{"formula": "calcium tellurite (CaTeO₃)", "sg": "P2₁/c, #14", "xc": "DFT (r2SCAN)", "mean electron mass [electron masses]": 1.08}
{"formula": "chalcopyrite magnesium silicon diphosphide", "case": "-3% uniaxial strain along [110]", "xc": "MS-B86bl", "mean electron mass [electron masses]": 0.35}
{"formula": "SrCaHf₂O₆", "sg": "P4/mmm, #123", "xc": "DFT-PBEsol", "mean electron mass [electron masses]": 0.47}
{"formula": "Ge₂HfCl₇F", "sg": "Cm, #8", "xc": "rev-vdW-DF2", "remark": "doubtful", "mean electron mass [electron masses]": 0.68}
{"formula": "MoS3", "sg": "Pnma", "case": "+2.4% biaxial strain in the (001) plane", "xc": "r2SCAN+rVV10", "mean electron mass [electron masses]": 1.33}
{"formula": "CdAlPS", "sg": "R3m", "xc": "DFT (r2SCAN)", "mean electron mass [electron masses]": 0.20}
{"formula": "As₂SSe₂", "sg": "C2/m, #12", "case": "at 1 GPa", "xc": "HSE06+D3(BJ)", "mean electron mass [electron masses]": 0.16}
{"formula": "AlIn3N4", "sg": "Amm2", "xc": "TASK", "mean electron mass [electron masses]": 0.15}
{"formula": "K2TeBr4I2", "sg": "C2/m", "case": "-3% biaxial strain in the (010) plane", "xc": "hybrid DFT (HSE06)", "mean electron mass [electron masses]": 0.56}
{"formula": "ZnPtF₆", "sg": "R-3, #148", "xc": "HISS", "mean electron mass [electron masses]": 2.05}
{"formula": "Li3AsO4", "sg": "P-43n", "case": "+3% biaxial strain in the (001) plane", "xc": "DFT-PBEsol", "mean electron mass [electron masses]": 0.56}
{"formula": "C₁₆H₁₆N₂Te₄", "sg": "P-1, #2", "xc": "HISS", "mean electron mass [electron masses]": 1.21}
{"formula": "baddeleyite-type titania", "sg": "P2₁/c, #14", "xc": "DFT (r2SCAN)", "mean electron mass [electron masses]": 2.14, "expt.": "TiO2 (anatase, I41/amd): electron mass = 1 m_e (approximate)"}
{"formula": "ZnBi₂O₄", "sg": "C2/m, #12", "xc": "PBEsol+D3(BJ)", "remark": "doubtful", "mean electron mass [electron masses]": 0.59}
{"formula": "Cd₂Hg₂S₂SeTe", "sg": "Amm2, #38", "xc": "mBJ", "mean electron mass [electron masses]": 0.12}
{"formula": "C₆F₄BrNO", "sg": "P2₁, #4", "xc": "HSE06+D3(BJ)", "remark": "doubtful", "mean electron mass [electron masses]": 3.29}
{"formula": "scandium mononitride (ScN)", "sg": "P4₂/mnm, #136", "case": "on the lattice of GaN", "xc": "mTASK", "mean electron mass [electron masses]": 0.49}
{"formula": "CsAlS₂", "sg": "C2/c, #15", "xc": "DFT (r2SCAN)", "mean electron mass [electron masses]": 0.34}
{"formula": "Cu₂ZnTiS₂Se₂", "sg": "Fmm2, #42", "xc": "BEEF-vdW", "mean electron mass [electron masses]": 1.20}
{"formula": "indium sesquioxide (In₂O₃)", "sg": "Pbcn, #60", "case": "+1.2% shear strain between [001] and [010]", "xc": "TPSS", "mean electron mass [electron masses]": 0.14, "expt.": "unstrained In2O3 (Ia-3): electron mass = 0.3 m_e (density-of-states)"}
{"formula": "ScSb2O4Cl", "sg": "P4/mmm", "xc": "hybrid DFT (HSE06)", "mean electron mass [electron masses]": 0.28}
{"formula": "BaSrPb₄O₆", "sg": "Amm2, #38", "case": "on the lattice of BaSrSn4O6", "xc": "DFT (r2SCAN)", "mean electron mass [electron masses]": 0.31}
{"formula": "r-BN", "sg": "R3m", "xc": "optB88-vdW", "mean electron mass [electron masses]": 0.52}
{"formula": "Ba2SbTaO6", "sg": "C2/m", "xc": "BLYP", "remark": "doubtful", "mean electron mass [electron masses]": 0.48}